Calculated properties

With r2SCAN+U, we obtain for orthorhombic NiO4Re (Cmmm) a largest atomic moment of 1.65 μB, a magnetisation of 0.00 T and a lead of parallel spins over the best other order of -19 meV per magnetic atom. Calculations on VNF (P42/m) with GGA-PBE yield a largest atomic moment of 0.86 μB, a magnetisation of 0.35 T, a size of the spin polarisation at Fermi level of 100 % and a lead of parallel spins over the best other order of 3 meV per magnetic atom. Calculations on tetragonal lithium zinc silicate (I-4) with r2SCAN+U yield a density of 3.50 g/cm³ and an energy above competing phases of 11 meV/atom. Calculations on Li2GeTeO6 (R3) with r2SCAN meta-GGA yield an electronic permittivity by r2SCAN of 3.32. With r2SCAN meta-GGA, we obtain for orthorhombic CaCoSi (Pnma) a formation energy of -0.32 eV per atom. Calculations on monoclinic ClS3 (C2) with r2SCAN+D4 yield a net magnetic moment of 0.00 μB per atom. Calculations on monoclinic CoK2O5V (P21) with r2SCAN+U yield a formation energy of -1.99 eV per atom. Calculations on orthorhombic BLi4N5 (Cmmm) with r2SCAN meta-GGA yield a formation energy of -0.60 eV per atom.